Computed values

Task: estimate the HSE06 ΔSCF on r²SCAN+rVV10 geometries result for a Cl atom (in CH3AlCl; bonded to Al) of reacted AlMe2Cl (split into CH3AlCl (on O) and CH3 (on O)) on bare amorphous InGaZnO4 (coverage 0.86 per nm²) (remark: not checked against measurements; one small patch, and a learned potential made the glass; other products may be lower).
Answer: core-level Cl 2p3/2 binding-energy shift (relative to Cl bonded to Al in gaseous AlMe2Cl) -0.66 eV

Task: estimate the B3LYP-D4/C-PCM result for the first transition state in the aqueous cleavage of the Si-O bond of Si(OH)3-OSiH3 (a cluster model of SiO2) by HF2⁻ (3 further explicit waters, etchant at 1 mol/L, associative path; at this point: Si-F forms and H transfer).
Answer: Si–O distance to the leaving group 1.674 Å, imaginary frequency magnitude 171 cm⁻¹, forming Si–F bond distance 2.186 Å and entering group–reaction centre–leaving group angle 176 °

Task: estimate the r2SCAN result for Pd on Al's site at the antiphase boundary on (110) in RhAl [Pm-3m] (with a shift of 1/2[1-11], after sliding sideways from the ideal structure).
Answer: net atomic charge of Pd from Bader analysis, site nearest the fault plane -0.57 e, d_min(Pd–X) at the site nearest the fault plane, X = any neighboring atom 2.592 Å, Q_Bader(Pd), far from the fault -0.39 e, shortest interatomic distance to Pd at a site far from the fault 2.66 Å and ΔV_rel at a site remote from the fault plane 2.9 Å^3

Q: What does HSE06 give for the point defect Co_Zr in monoclinic ZrO2 (net spin 5 μB at charge +2 and 4 μB at charge +1) (remark: the same atoms are lower as another defect; the spin is unsure; from an extrapolated curve; such values missed their lab check)?
A: The reorganization energy in charge state +2, from the optimized geometry of charge state +1 is 1.02 eV and the Huang–Rhys factor in charge state +2, starting from the geometry of charge state +1 is 25.

Q: What does LAK with a full core hole on r²SCAN geometries give for an O atom (neighbours Ga at 1.84 Å (which has 4 O), Ga at 1.93 Å (5 O), Zn at 2.04 Å (5 O)) in amorphous phase of In-Ga-Zn-O with 1:3:2 cation stoichiometry (defect-free, quenched sample 1, 1 eV broadening, energy scale calibrated to ZnO's measured peak) (remark: such values missed their lab check; a learned potential made the glass)?
A: The O K-edge XANES peak energy (peak 5 of 5) is 543.5 eV.

Task: estimate the HSE06 result for interstitial W inside the layer in free-standing monolayer 2H-WTe2 (remark: not checked against measurements).
Answer: binding energy of the free neutral atom to the sheet (positive if bound) 5.32 eV

Task: estimate the HSE06 result for monoclinic (P21/c) ZrO2 with V on 12.5% of the cation sites and N on 6.25% of the anion sites (stress-free, one quasi-random Zr28V4O60N4 cell) (remark: not checked against measurements).
Answer: calculated bandgap (counting any defect levels) 3.82 eV

Task: estimate the PBE0-D3(BJ) on r²SCAN+rVV10 geometries result for the reaction Si-H + NH3 → Si-NH2 + H2 of one molecule with one Si-H bond in a-SiCN:H with 39 at.% H (modeled as Si36N22C28H54) (lowest found in a search over such bonds) (remark: barely checked against measurements; the glass is a bond-switching model; probably about 0.2 eV too low, to judge by coupled cluster on molecules).
Answer: saddle-point energy (isolated molecule + pristine glass taken as zero) 0.83 eV